Computed values

Task: estimate the rev-vdW-DF2 result for CH3Cl on the (001) face of Al/Cu-terminated η2-CuAl in the b < c < a setting.
Answer: shortest Cl-Al distance (adsorbate Cl, surface Al) 2.62 Å, C-H bond length of the adsorbed species 1.09 Å and C-Cl bond length of the adsorbed species 1.81 Å